adsorbate-free Si0.5Ge0.5(100) with p(2×2) dimer buckling, recoil ejection of Si from the surface, kick along the outward normal to the Si atom, which has 3 Si-Ge and 1 Si-Si bonds to the surface and lies 1.55 Å below the highest atom, 1.22 nm² cell at 0 K, one trajectory after a recoil of 9.686 eV
functional: r²SCAN molecular dynamics
height gained by the silicon atom after 6.72 fs: 0.54 Å
height gained by the silicon atom after 14.07 fs: 1.07 Å
height gained by the silicon atom after 20.79 fs: 1.50 Å
height gained by the silicon atom after 29.3 fs: 2.01 Å
height gained by the silicon atom after 38.2 fs: 2.50 Å
height gained by the silicon atom after 49.73 fs: 3.07 Å